Simulation summary

| Crystal | System | Functional | Remark | Result |
|---|---|---|---|---|
| a free-standing (100) film of 6 cation layers cut from polar orthorhombic (Pca21) Hf0.5Zr0.5O2 | polar axis c, Hf and Zr in alternate planes, with 4 H2O taken up on each face per 26 Å² cell | r2SCAN+rVV10 | not checked against measurements | mean bond distance from O to its 3 nearest-neighbor cations at the surface the polarization points toward 2.13 Å; avg. Bader charge of O (CN = 3, +P surface) -1.34 e; mean M–(μ_1-OH) distance on the P+ side 2.14 Å; mean q_Bader of OH bound to 1 cation (P+ surface) -0.70 e; ⟨d(M–OH)⟩ for μ_2-OH on the P+ face 2.13 Å; average net Bader charge of 2-fold cation-coordinated OH at the positive polar surface -0.67 e |
| vacuum-separated HfO2 (111) slab containing 8 cation planes and constructed from the non-centrosymmetric orthorhombic structure (space group Pca2_1) | polar axis [001], H2O-covered surfaces (4 H2O/45 Å² each) | r2SCAN+rVV10 | not checked against measurements | mean bond length of oxygen with 3 cation neighbours on the negatively polarised face 2.10 Å; average Bader charge of O bonded to 3 cations at the negative polar face -1.31 e; mean bond length of oxygen with 4 cation neighbours on the negatively polarised face 2.17 Å; average Bader charge of O bonded to 4 cations at the negative polar face -1.34 e; average cation–OH bond length for 1-fold coordinated OH on the negative polar surface 2.06 Å; average QTAIM charge of OH with 1 cation neighbor at the surface with negative polarization charge -0.67 e |
| vacuum-separated ZrO2 (001) slab containing 2 cation planes and constructed from the non-centrosymmetric orthorhombic structure (space group Pca2_1) | polar c axis, 27 Å² surface cell with 2 H2O adsorbed per face and 1 H⁺ moved from the P+ face to the P− face | r2SCAN+rVV10 | not checked against measurements | mean bond length of oxygen with 3 cation neighbours on the negatively polarised face 2.11 Å; average Bader charge of O bonded to 3 cations at the negative polar face -1.32 e; average cation–OH bond length for 1-fold coordinated OH on the negative polar surface 2.16 Å; average QTAIM charge of OH with 1 cation neighbor at the surface with negative polarization charge -0.70 e; mean distance from OH to its 2 neighboring cations at the surface with negative polarization charge 2.20 Å; average QTAIM charge of OH with 2 cation neighbors at the surface with negative polarization charge -0.69 e |